Within ωB97M-V//ωB97X-D3(BJ), dissociative electron capture by gaseous MoSF3 to give MoSF2⁻ and atomic fluorine (remark: not checked against measurements) is found to have a thermochemical threshold E_th(0 K) of 2.36 eV.

the gas-phase dissociative ionization e⁻ + SnCl3(acac) → SnCl3 + acac⁺ (rearranged) + 2 e⁻ (acac: acetylacetonato) was studied in r2SCAN-D4//ωB97X-D3(BJ) (remark: not checked against measurements), where its thermochemical threshold E_th(0 K) equals 11.41 eV.

Within B2GP-PLYP-D3(BJ)//ωB97X-D3(BJ), the gas-phase ion-pair formation e⁻ + NHMe → CH2=NH⁺ + H⁻ + e⁻ (parent molecule: methylaminyl radical) (remark: not checked against measurements) is found to have a thermochemical threshold E_th(0 K) of 10.61 eV.

O-atom loss on electron ionization of gaseous SO2F (products: SOF⁺ + O + 2 e⁻) was studied in CCSD(T)//ωB97X-D3(BJ) (remark: not checked against measurements), where its thermochemical threshold E_th(0 K) equals 13.33 eV.

Within B2GP-PLYP-D3(BJ)//ωB97X-D3(BJ), the EI fragmentation AcOH + e⁻ → [CH3]⁺ + HOCO + 2e⁻ (gas phase) (parent molecule: acetic acid) (remark: this method's mean absolute error is over its lab check's limit) is found to have a thermochemical threshold E_th(0 K) of 13.74 eV.

Within ωB97M-V//ωB97X-D3(BJ), F-atom loss on electron ionization of gaseous SiF2I2 (products: SiFI2⁺ + F + 2 e⁻) (remark: not checked against measurements) is found to have a thermochemical threshold E_th(0 K) of 13.99 eV.

dissociative electron attachment to gas-phase TeO2(OH)2 yielding O⁻ and TeO(OH)2 was studied in ωB97M-V//ωB97X-D3(BJ) (remark: not checked against measurements), where its thermochemical threshold E_th(0 K) equals 0.55 eV.

Within ωB97M-V//ωB97X-D3(BJ), the gas-phase dissociative ionization e⁻ + Mo(CO)3(PF3) → Mo(CO)2(PF3) + CO⁺ + 2 e⁻ (remark: not checked against measurements) is found to have a thermochemical threshold E_th(0 K) of 15.67 eV.

the gas-phase dissociative ionization e⁻ + GaMe2(SH) → GaMe(SH)⁺ + CH3 + 2 e⁻ was studied in PBE0-D3(BJ)//ωB97X-D3(BJ) (remark: not checked against measurements), where its thermochemical threshold E_th(0 K) equals 9.71 eV.

the gas-phase ion-pair formation e⁻ + TMCTS → C3H13O4Si4⁺ (SMILES C[SiH]1O[SiH]O[SiH](C)O[SiH](C)O1) (rearranged) + CH3⁻ + e⁻ (parent molecule: 2,4,6,8-tetramethylcyclotetrasiloxane) was studied in ωB97M-V//ωB97X-D3(BJ) (remark: not checked against measurements), where its thermochemical threshold E_th(0 K) equals 9.48 eV.

Within B2GP-PLYP-D3(BJ)//ωB97X-D3(BJ), the gas-phase ion-pair formation e⁻ + SiHCl3 → SiHCl2⁺ + Cl⁻ + e⁻ (remark: not checked against measurements) is found to have a thermochemical threshold E_th(0 K) of 8.91 eV.

H-atom loss on electron ionization of gaseous GaH2I (products: GaHI⁺ + H + 2 e⁻) was studied in CCSD(T)//ωB97X-D3(BJ) (remark: not checked against measurements), where its thermochemical threshold E_th(0 K) equals 10.43 eV.

the gas-phase dissociative electron attachment e⁻ + In(O)Me → InO + CH3⁻ was studied in B2GP-PLYP-D3(BJ)//ωB97X-D3(BJ) (remark: not checked against measurements), where its thermochemical threshold E_th(0 K) equals 2.38 eV.

dissociative electron capture by gaseous GeHI3 to give GeI3⁻ and atomic hydrogen was studied in CCSD(T)//ωB97X-D3(BJ) (remark: not checked against measurements), where its thermochemical threshold E_th(0 K) equals -0.76 eV.

the gas-phase dissociative ionization e⁻ + BMeF2 → BMeF⁺ + F + 2 e⁻ was studied in CCSD(T)//ωB97X-D3(BJ) (remark: not checked against measurements), where its thermochemical threshold E_th(0 K) equals 14.32 eV.

H-atom loss on electron ionization of gaseous CH2SiH3 (products: SiH2CH2⁺ + H + 2 e⁻) (parent molecule: silylmethyl radical) was studied in CCSD(T)//ωB97X-D3(BJ) (remark: not checked against measurements), where its thermochemical threshold E_th(0 K) equals 11.12 eV.